First-principles data

## FeNi2 (Cmmm, No. 65), +1.5% biaxial strain in the (100) plane
PBE results
volume: 11.3 Å³ per atom

## WMo3S8 (P-6m2), +2% biaxial strain in the (0001) plane
PBE results
theoretical smallest direct gap: 1.377 eV